First-principles data

According to HSE06 on r2SCAN geometries, an O atom (bonded to 1 In and 3 Zn; 3.25 Å from the defect) at an O vacancy (charge 0; the missing O was bonded to 2 In and 2 Zn; nearest metals In at 1.5 Å, Zn at 1.9 Å, Zn at 2.4 Å, In at 2.5 Å and Zn at 2.9 Å) in amorphous In-Zn-O with In:Zn = 1:2 (remark: such values missed their lab check; a learned potential made the glass; includes a lasting rearrangement of the glass) has an oxygen-17 quadrupolar coupling C_Q of 3.14 MHz.
At the r2SCAN level, the hafnium–strontium complex (Hf_La–Sr_La) in hexagonal La2O3 (space group P-3m1) (ground-state structure at each charge state q) (remark: unreliable, as a carrier is only weakly bound; depends on the cell's size; not checked against measurements) shows a lowest diagonal component of the elastic dipole tensor in its principal axes, for charge state -2 and a Fermi level at the valence band edge (positive if it swells the crystal) of 2.5 eV, an elastic dipole tensor, middle principal component, q = -2, E_F at VBM, positive if the defect expands the lattice of 3.3 eV and a maximum principal elastic dipole, charge -2, E_F − E_VBM = 0 (positive for expansion) of 5.0 eV.
According to HSE06 ΔSCF on r2SCAN+rVV10 geometries, a surface O atom (bonded to H and 3 Y; 0.6 Å below the adsorbate-free surface's top heavy atom) beside reacted HCOOH (split into CHO2 (on Y) and H (on O)) on hydroxylated bixbyite Y2O3(111) surface with 3.1 bridging OH groups per nm² (0.52 nm⁻² coverage) (remark: its lab check passed, but had no case like this; other products may be lower) has an O 1s core ionization energy (relative to the vacuum level of the surface with no adsorbate, calibrated using one experimental peak) of 535.72 eV and an O 1s binding energy shift relative to the substrate peak of 2.91 eV.
At the HSE06 level, a substitutional arsenic impurity at the oxygen site (As_O) in ZnO (total magnetization (μB): 0 for q = +3, 1 for q = +2) (remark: it has rearranged away from the named sites; the same atoms are lower as another defect; a lower electronic state was found; one charge is never the lowest (negative U); such values missed their lab check) shows an E_rel (q = +3, from the q = +2 geometry) of 1.82 eV.